We ran r²SCAN+SOC on a (010) slab of ScRh6Ga5 intermetallic (space group #65) (6.4 Å film) and found that its work function is 4.81 eV.

We ran r²SCAN+SOC on a (100) slab of YGa4 intermetallic (space group #74) (4.4 Å film) and found that its work function is 3.76 eV.